Computed values

| formula | space group | method | result |
|---|---|---|---|
| NaCaNiH6 | F-43m | r2SCAN | net moment 0.00 μB per atom |
| LaSiBr | P-3m1 | optB86b-vdW | net moment 0.00 μB per atom |
| ZnFe3O10P2 | C2 | r²SCAN+U | energy of formation -2.08 eV per atom |
| UTh4C5 | I4/m | r2SCAN | density 11.03 g/cm³; energy above competing phases 4 meV/atom; cohesive energy 7.12 eV/atom; states at Fermi level 0.42 per eV per atom |
| LiVSi2O6 | C2/c | r²SCAN+U | lead of parallel spins over the best other order -15.5 meV per magnetic atom |
| BaCrSi2O6 | I4/mmm | r²SCAN+rVV10 | bulk modulus 87 GPa |
| NaCdCl3 | R-3m | HSE06 | calculated least direct gap 4.64 eV |
| GaNaSiS4 | I-4 | HSEsol | calculated band gap 3.94 eV |